RPBE at r2SCAN's lattice gives a carbon interstitial defect (C(i)) in beta-trisilicon tetranitride (space group P63/m) (defect charge 0, Cs point symmetry) a d(C–N) at the defect of 1.407 angstrom.

rev-vdW-DF2 on r2SCAN+rVV10 geometries predicts that one Ar atom in densified a-SiO2 (lowest-energy site in one cell, centered 2.99 Å from the nearest atom of the pristine glass, shortest contact Ar–O 3.03 Å) (remark: not checked against measurements; the glass is a bond-switching model) has an energy of solution from the gas phase (negative if energetically favourable) of -0.05 eV.

r2SCAN ΔSCF on r2SCAN+rVV10 geometries predicts that a C atom (bonded to H and 2 C, and to Al of the surface) of intact adsorbed thiophene on clean α-Al2O3(0001) surface (surface coverage 0.73 nm⁻²) (remark: its lab check passed, but had no case like this) has a C 1s core-electron binding energy (CEBE) from the adsorbate-free substrate's vacuum level on a scale anchored to one measured line of 290.73 eV.

hybrid DFT (HSE06) gives C on O's site in monoclinic ZrO2 (space group P21/c) (charge -1, spin 1/2, on the O site with 4 Zr at a mean 2.21 Å, about C1 symmetry, nucleus: O with 4 Zr at 2.14 to 2.28 Å, 2.68 Å from the atom with the most spin) (remark: this charge is never the stable one) a ¹⁷O isotropic hyperfine coupling constant of -6.13 MHz, an A_dip(¹⁷O) (A∥ = A_iso + 2A_dip) of -4.30 MHz, an electric quadrupole interaction constant eQV_zz/h of O-17 of -0.79 MHz, an asymmetry of the EFG tensor of 0.58, a spin density integrated over the atom's Voronoi cell of 0.024 electrons and a Ns↑ − Ns↓ in the atom's PAW sphere of 0.001 electrons.

DFT (r2SCAN) predicts that a Ga atom (bonded to 5 O; 1.98 Å from the defect) at an O vacancy (charge +2; the missing O was bonded to 1 In, 1 Ga and 2 Zn; nearest metals Ga at 2.0 Å, Zn at 2.1 Å, Zn at 2.2 Å, In at 2.4 Å and Ga at 3.5 Å) in amorphous InGaZnO4 (remark: not checked against measurements; a learned potential made the glass; without the cell's charged background, about 0.2 eV higher per unit of positive charge; with the core hole its sign may differ) has an initial-state contribution to the Ga 1s binding energy shift from the average over Ga atoms in the defect-free film of 0.56 eV and an initial-state Ga 1s core-level binding energy shift relative to the same atom in the defect-free structure of 0.51 eV.

r2SCAN+rVV10 predicts that B at the coincidence interface of Rh(111) with two sheets of graphene (most stable site, one solute atom per 0.81 nm², matched at 13:16 surface cells, rotated by 13.9°, graphene strained by -1.6% and -1.6%) (remark: an idealized interface, with no sites tried inside the graphene) has a shortest B–Rh interatomic distance involving the solute of 2.03 angstrom, a net Bader charge of the B solute of 0.30 e and a Voronoi volume of the B solute of 8.8 Å³.

r2SCAN+rVV10 gives a substrate-free HfO2 film with a thickness of 6 cation layers, cut parallel to the (100) plane of the polar Pca21 crystal (polar direction c, strained -3% along both in-plane directions, no surface passivation) (remark: not checked against measurements) an average bond length d_avg of surface O coordinated to 2 metal atoms of 1.99 angstrom, a mean Bader charge of 2-coordinate oxygen at the surface of -1.26 e, an average bond length d_avg of surface O coordinated to 3 metal atoms of 2.04 angstrom, a mean Bader charge of 3-coordinate oxygen at the surface of -1.29 e, an average bond length d_avg of surface O coordinated to 4 metal atoms of 2.19 angstrom and a mean Bader charge of 4-coordinate oxygen at the surface of -1.33 e.

transition-state theory on optB88-vdW//r2SCAN+rVV10 predicts that the reaction MoO2Cl2 → MoO2Cl* + Cl* on clean (10-10) surface of ruthenium (10 Pa gas pressure, 0.92 nm² cell) (remark: r2SCAN+rVV10 missed its lab check on sticking probabilities; its electronic state is in doubt; no saddle was found; r2SCAN+rVV10's magnetism here may be an artefact; the path is probably at a poor site; the product can fall back, so it assumes a further step that takes 1 s) has a log10(net TOF / s⁻¹) at 150 °C, without competing reactions of -4.2, a log10(net TOF / s⁻¹) at 250 °C, without competing reactions of -3.3, a log10(net TOF / s⁻¹) at 350 °C, without competing reactions of -2.7 and a log10(net TOF / s⁻¹) at 450 °C, without competing reactions of -2.3.